DFT results

| compound | system | theory | remark | defect passivation energy, H2 molecule reference, mid-gap Fermi level of amorphous InGaZnO4 (negative = energy released) [eV] |
|---|---|---|---|---|
| an O vacancy with added H near the interface of amorphous SiO2 on amorphous InGaZnO4 | 1.3 Å into the amorphous InGaZnO4 from interface 1 | HISS | one site in one model; a lower structure may be missing; the passivant doesn't stay bonded at the defect; includes a wider rearrangement of the stack; not checked against measurements | -2.08 |